compound  system  method  remark  In 3d binding energy relative to the average for indium in the defect-free film [eV]
InGaZnO4 with an amorphous structure  In atom (with a share of the trapped electrons; neighbours O at 2.14, 2.16, 2.28 and 2.58 Å; nearest metal Zn at 2.55 Å; 3.28 Å from the defect) at interstitial H (charge -1; as a hydroxyl; nearest metals Zn at 2.5 Å, Ga at 2.6 Å, Ga at 2.6 Å, Zn at 2.7 Å and In at 3.0 Å)  r2SCAN ΔSCF  not checked against measurements; a learned potential made the glass; it may ionize in a larger cell; metals trap two of the electrons, and in HSE06 such forms are almost never as stable as charge +1; includes a lasting rearrangement of the glass; without the cell's charged background, about 0.2 eV higher per unit of positive charge  -0.55